First-principles data

Q: What does HSE06-D3(BJ)//r2SCAN+rVV10 give for the etch step (*N)SiF3 + HF(g) + HF(g) → *NH + HF(g) + SiF4(g) (HF breaking the last Si-N back bond, with a second HF as the proton's relay; once the site has reacted with 2 HF; the site also has a dative bond to *NH2) on amorphous Si3N4 with 4.3 NH2 and 4.3 NH per nm² (at the Si that starts bonded to F at 1.61, F at 1.61, F at 1.63, N at 1.73 and N at 2.15 Å, whose 1.73 Å bond breaks, 1.16 nm² cell) (remark: its edge-sharing tetrahedra may be unusually reactive; one patch of a glass that a learned potential made; one site of one small amorphous model; the surface is metastable, as it has a lower form)?
A: The calculated post-step slab gap (thin slab, incl. surface states, free of gaseous products) is 4.46 eV, the E_HOMO of the reacted slab (E_vac = 0, any gas product removed) is -5.29 eV and the E_LUMO − E_vac of the slab (after the step, any gaseous product desorbed) is -0.83 eV.

Q: What does HSE06-D3(BJ)//r2SCAN+rVV10 give for the etch step (*Si)2(*SiCl)SiCl + HCl(g) → (*Si)2SiCl2 + *SiHCl (HCl breaking the Si-Si dimer bond; doped with P; P in place of a subsurface Si, two bonds from the site) on (100) silicon with a 2×1 dimer reconstruction and every dimer atom singly Cl-terminated (A_cell = 1.18 nm²) (remark: a state is metallic, and so sensitive to the k-mesh; for very heavy doping, and the dopant's effect is uncertain by about 0.1 eV; its electronic state is in doubt; its k-points omit Γ, so the gap may be too wide)?
A: The calculated bandgap of the thin slab with surface states in the adsorbed-product configuration is 0.00 eV.

Task: estimate the HSE06-D3(BJ)//r2SCAN+rVV10 result for the etch step (*O)Si(OH)3 + H2O(g) → *OH + Si(OH)4(g) (H2O breaking the last Si-O back bond; once the site has reacted with 2 H2O) on amorphous SiO2 with a surface OH density of 4.1 nm⁻² (initial d(Si-O) = 1.61, 1.61, 1.63, 1.65 Å at the reacting Si, 1.63 Å bond broken, cell area 1.45 nm²) (remark: one patch of a glass that a learned potential made; one site of one small amorphous model; the surface is metastable, as it has a lower form).
Answer: calculated initial thin-slab band gap including surface states 7.34 eV, energy of the highest occupied state of the initial slab, referenced to vacuum -8.98 eV, lowest unoccupied level of the slab relative to the vacuum level before reaction -1.64 eV, calculated post-step slab gap (thin slab, incl. surface states, free of gaseous products) 7.30 eV, E_HOMO of the reacted slab (E_vac = 0, any gas product removed) -9.11 eV and E_LUMO − E_vac of the slab (after the step, any gaseous product desorbed) -1.81 eV